Simulation summary

Crystal & Space group & System & Functional & Remark & Result \\
\hline
N dangling bond (back-bonded to two Ga and one Al) near the Al$_{2}$O$_{3}$/Al$_{0.25}$Ga$_{0.75}$N(0001) interface & - & 1.1 Å into the Al0.25Ga0.75N from interface 2, the N face, (000-1), of Al0.25Ga0.75N against Al2O3, total charge 0, reaction: N• + H2 → N-H + H & r2SCAN & one path at one site in one model; the start was held apart, and is no minimum; a doubtful saddle; no saddle lies above both ends; only H's modes are counted; not checked against measurements & zero-point energy of the transition state minus that of the reactant state, with hydrogen 0.000 eV; zero-point vibrational energy (ZPVE) correction to the forward barrier height, deuterium case 0.000 eV; ΔZPE of the reverse barrier with hydrogen -0.017 eV; ΔZPE of the reverse barrier with deuterium -0.012 eV; change in reaction energy due to zero-point energy, for hydrogen 0.017 eV; zero-point energy correction to the reaction energy, with deuterium 0.012 eV \\
N on O's site in amorphous InGaZnO4 of low density (4.75 g/cm³) & - & at an O site originally bonded to Ga at 1.83 Å, In at 2.10 Å, In at 2.21 Å & HISS & a learned potential made the glass; not checked against measurements, and a related check on crystals missed; a single hole may be bound too weakly; one site in one model & (+1/0) CTL below the CBM 2.40 eV; (0/-1) CTL below the CBM 0.73 eV; (+1/0) CTL above the VBM 1.05 eV; (0/-1) CTL above the VBM 2.72 eV \\
gas-phase ion-pair formation e⁻ + HN3 → N2H⁻ (as loosely held pieces) + N⁺ + e⁻ & - & parent molecule: hydrazoic acid & B2GP-PLYP-D3(BJ)//ωB97X-D3(BJ) & not checked against measurements & minimum energy thermochemically required for the reaction at 0 K 17.99 eV \\
cubic Y2O3 & Ia-3 & interstitial H next to interstitial O, charge +1 & r2SCAN & - & Bader effective charge of an individual Y atom at a distance of 1.0 Å from the defect center 2.20 e; Bader effective charge of an individual O atom at a distance of 1.6 Å from the defect center -0.80 e; Bader effective charge of an individual O atom at a distance of 1.8 Å from the defect center -1.44 e; Bader effective charge of an individual O atom at a distance of 2.1 Å from the defect center -0.74 e; Bader effective charge of an individual O atom at a distance of 2.4 Å from the defect center -1.46 e; Bader effective charge of an individual O atom at a distance of 2.6 Å from the defect center -1.46 e \\
gaseous SbBr2(NH2) & - & name: amidodibromoantimony & CCSD(T)//ωB97X-D3(BJ) & not checked against measurements & vertical IP 9.79 eV; AIE 9.22 eV; EA_vert 0.29 eV; adiabatic electron affinity 1.79 eV; VDE of the anion 2.92 eV \\
gaseous RhHF2⁺ & - & quartet, cation of: difluorohydridorhodium & ωB97X-D3(BJ) & - & zero-point vibrational energy 0.295 eV \\
wurtzite GaN alloyed with Sc at 8.33% of the cation sites & - & zero stress, single Ga$_{44}$Sc$_{4}$N$_{48}$ SQS, homogeneous polarization switching via the nonpolar h-BN-like phase & LDA & the same calculation in r2SCAN+rVV10 missed its lab check; real films switch at far lower fields & forward-switching intrinsic E$_{c}$, from the steepest gradient of the energy–polarization path 35.7 MV/cm; ideal coercive field from the steepest point of the switching energy profile, backward 35.7 MV/cm \\
hydroxylated monoclinic ZrO$_{2}$ ($\bar{1}$11) surface with a bridging OH density of 4.5 nm⁻² & - & tricarbonyl(trimethylenemethane)ruthenium adsorbed on a full inhibitor layer of butanethiol (bound by BuSH + OH* → C4H9S* + H2O; 3.0 per nm²), less one molecule per cell,, supercell area 1.33 nm², p$_{gas}$ = 10 Pa & transition-state theory on rev-vdW-DF2//r²SCAN+rVV10 & not checked against measurements; with estimated vibrations & log10 θ$_{eq}$ of the intact molecule at 250 °C, neglecting reactions -6.3 \\
gas-phase reaction SnI4 + H2O → SnI3(OH) + HI & - & - & transition-state theory on CCSD(T)//PBE0-D3(BJ) & not checked against measurements; the barrier from the reactants' complex may be much higher & log10 of the rate per molecule in s⁻¹ at a co-reactant partial pressure of 100 Pa and 200 °C -6.9; log10 of the rate per molecule in s⁻¹ at a co-reactant partial pressure of 100 Pa and 300 °C -5.0; log10 of the rate per molecule in s⁻¹ at a co-reactant partial pressure of 100 Pa and 400 °C -3.7 \\
fluorite-type CoSi$_{2}$ & - & V$_{\mathrm{Co}}$-Ga$_{\mathrm{Co}}$ complex, in the lowest-energy configuration along its migration path & RPBE & not checked against measurements & relaxation volume 5.8 Å³ \\
C segregated to the coincidence interface between Ru(0001) and TiN(001) & - & 1.01 nm² of interface per solute atom, surface cell ratio 16:11, relative rotation 4.3°, residual TiN strain 3.1% / -0.2% & PBEsol & the same calculation in r2SCAN missed its lab check; an idealized interface, with no sites tried inside the TiN & change in ideal work of separation per segregant atom, Rice-Wang thermodynamic model, segregant on the Ru fracture surface (negative if embrittling) -0.66 eV \\
layer-ordered wurtzite AlN with B on 25% of cation sites, all in every second (0001) cation layer & - & Al$_{36}$B$_{12}$N$_{48}$ cell at its equilibrium lattice parameters & HSE06 & - & ε$_{11}$^S (static, ⊥ c) 9.07; κ$_{33}$ (static, fixed strain) 9.51 \\
zinc blende Ge$_{0.5}$Si$_{0.5}$ & F$\bar{4}$3m & Ni$_{\mathrm{Si}}$ center, ordered approximant, zero net defect charge & PBEsol (partly with r²SCAN force constants) + T-matrix and Boltzmann transport & the same calculation in r2SCAN missed its lab check; rough, as it's largely extrapolated to long waves; rough, as its electronic state depends on the k-points; the real, disordered material conducts heat much less well; the force constants are rough; sensitive to a small gap between the defect's levels & lattice thermal conductivity at 300 K for a defect concentration of 1 × 10²¹ cm⁻³ 5.85 W/(m K) \\
wurtzite AlN co-doped with Ca (16.7% of cation sites) and Si (16.7% of cation sites) & - & (0001) thin film under -3% biaxial strain, one quasirandom Al$_{32}$Ca$_{8}$Si$_{8}$N$_{48}$ supercell & r²SCAN+rVV10 & - & crystal density 3.373 g/cc; effective polar phonon frequency perpendicular to c 633 cm^-1; ω$_{eff}$,∥ of the polar phonons (∥ c) 542 cm^-1 \\
Al–Br bond cleavage in Al(CH$_{3}$CH(CH$_{2}$)CH$_{3}$)2Br* to give Al(CH$_{3}$CH(CH$_{2}$)CH$_{3}$)2* and Br* on the Al-terminated (110) surface of Al$_{3}$Ti & - & - & harmonic transition-state theory on RPBE//rev-vdW-DF2 & - & log10 of the forward rate constant in s⁻¹ at 200 °C 11.9; log10 of the forward rate constant in s⁻¹ at 300 °C 12.0; log10 of the forward rate constant in s⁻¹ at 400 °C 12.1; log10 of the reverse rate constant in s⁻¹ at 300 °C, per site at unit coverages 8.6; log10 of the reaction probability per incident gas molecule at 300 °C -7.4 \\
non-crystalline HfO$_{2}$ with 6.7 surface OH groups per square nanometer & - & HfCl4 adsorbed on a full inhibitor layer of 2,2,6,6-tetramethyl-3,5-heptanedione (enol) (bound by Hthd + OH* → C11H19O2* + H2O; 1.7 per nm²), less one molecule per cell,, simulation cell cross-section 1.19 nm² & optB88-vdW//r²SCAN+rVV10 & not checked against measurements; one patch of a glass that a learned potential made & E$_{ads}$ of the molecule (negative = bound) -2.49 eV \\
clean Mo(110) & - & reaction [C6H5N]H* + Ru(EtCp)2 → [C6H5N]Ru(EtCp)* + EtCpH (Ru(EtCp)2 = bis(ethylcyclopentadienyl)ruthenium) at a full inhibitor layer of aniline (bound by aniline → C6H6N* + ½ H2; 2.6 per nm²), simulation cell cross-section 1.54 nm² & optB88-vdW//r²SCAN+rVV10 & not checked against measurements & apparent barrier (transition state vs. separated reactants) 2.43 eV; activation energy E$_{a}$ referenced to the adsorbed state 3.32 eV; ΔE$_{r}$ for forming the adsorbed products from the non-interacting reactants 2.21 eV; ΔE, separated reactants → separated products 1.65 eV \\
a 4-atom Sn cluster on Si(111), with one H on each top Si atom & - & lowest heaped or upright form & r²SCAN+rVV10 & - & min. d(Sn–Sn), intracluster 2.81 Å; minimum distance to surface H atoms 3.07 Å; total Bader charge of the cluster 0.06 e; net spin magnetisation of the cluster by Hirshfeld partitioning 0.0 μB; adhesion energy relative to the free cluster frozen in its supported geometry (positive = bound) 0.29 eV \\
ordered Hf$_{0.5}$Zr$_{0.5}$O$_{2}$ & Pc & Y$_{\mathrm{Hf}}$ center, N↑ − N↓ equivalent to 1 μB at q = 0 and 0 μB at q = -1 & r2SCAN & the same atoms are lower as another defect; such values missed their lab check & effective phonon energy at charge 0, 0/-1 configuration coordinate 22 meV; relaxation energy in charge state -1, from the equilibrium geometry of charge state 0 0.97 eV; Huang–Rhys factor on the q = -1 potential energy surface, starting from the q = 0 structure 26; effective phonon energy at charge -1, 0/-1 configuration coordinate 30 meV; emission FWHM at 0 K for electron capture in charge state 0 0.54 eV \\
W & Im$\bar{3}$m & unsupported 0.9-nm-thick nanosheet with (110) faces, made, 4-atomic-layer-thick film & PBEsol on rescaled r²SCAN geometries & - & DOS at E$_{F}$ 0.673 states/(eV atom) \\
clean Ru(0001) & - & reaction [C2F3O2]* + HfCp(NMe2)3 → NMe2* + [C2F3O2]Hf(C5H5)(NMe2)2* (HfCp(NMe2)3 = (cyclopentadienyl)tris(dimethylamido)hafnium) at a full inhibitor layer of CF3COOH (bound by CF3COOH → C2O2F3* + ½ H2; 6.3 per nm²), less one molecule per cell,, simulation cell cross-section 1.57 nm² & optB88-vdW//r²SCAN+rVV10 & not checked against measurements; from a constrained structure, not a true saddle; the adsorbed precursor is ionized, so this holds only at about one per cell & activation energy E$_{a}$ referenced to the adsorbed state 4.76 eV \\
corundum (Al$_{2}$O$_{3}$) & - & C$_{\mathrm{Al}}$-C$_{\mathrm{Al}}$ complex, charge -4, C1 symmetry, local vibrational mode: the 2nd highest of 5, shared by the defect's C and C & r2SCAN & its lab check passed, but had no case like this & ω$_{harm}$ 1391 cm^-1; harmonic vibrational frequency with carbon-13 substituted for both of the defect's carbon-12 atoms 1356 cm^-1; harmonic wavenumber after ¹⁶O → ¹⁸O isotopic substitution of one oxygen atom 1.31 Å from the defect's carbon 1366 cm^-1 \\
GaAs (F-43m) with Ge replacing 3.12% of the Ga atoms (6.9×10²⁰ cm⁻³) & - & without spin-orbit coupling, periodic arrangement of neutral dopant atoms, undoped bulk r2SCAN cell dimensions & HSE06 on r²SCAN geometries & not checked against measurements & ε$_{F}$ − ε$_{c}$ for rigid undoped-host bands at matched electron concentration 0.740 eV; DOS at the Fermi level in the rigid-band approximation (undoped host, same electron density) 4.4e+21 per eV per cm³ \\
bare anatase TiO2(101) & - & surface Ti atom (bonded to 7 O; 1.4 Å below the adsorbate-free surface's top heavy atom) beside reacted F2 (split into 2 × F (on Ti)), coverage 0.86 per nm² & r²SCAN on r²SCAN+rVV10 geometries & other products may be lower & ground-state partial charge on Ti from Bader analysis 2.28 e; Bader charge of Ti with the core hole (hole charge included) 2.07 e \\